DFT results

We ran LAK with a full core hole on r2SCAN geometries on an O atom (neighbours Zn at 1.97 Å (which has 4 O), Zn at 1.98 Å (4 O), In at 2.09 Å (5 O), Zn at 2.27 Å (4 O); 2.37 Å from the defect) at an O vacancy (charge 0; the missing O was bonded to 1 In and 3 Zn; nearest metals Zn at 1.7 Å, Zn at 1.9 Å, In at 2.0 Å, Zn at 2.5 Å and Ga at 3.5 Å) in amorphous InGaZnO$_{4}$ (a-InGaZnO$_{4}$) (1 eV broadening, energies calibrated against the measured ZnO peak) (remark: not checked against measurements; a learned potential made the glass; it may ionize in a larger cell) and found that its peak absorption cross section at the oxygen K edge (1st peak out of 3) is 0.93 Mb, its O K-edge XANES peak height (absolute cross section, 2nd of 3 peaks) is 0.89 Mb and its photoabsorption cross-section σ at the 3rd of 3 O K-edge peaks is 0.36 Mb.